Simulation summary

Ga₃OCl₅(01-1) (P-1) / r2SCAN+rVV10 / surface energy per unit area 0.14 J m-2
GaLaBa₂TeSe₄(010) (Ima2) / r2SCAN / surface energy per unit area 0.41 J m-2
CaMg4HgSi (P4/mmm), (101) surface / r2SCAN (remark: perhaps lowered by a distortion) / surface energy per unit area 0.56 J m-2
Li3CdGeP3 (Cc), (010) surface / r2SCAN / surface energy per unit area 0.63 J m-2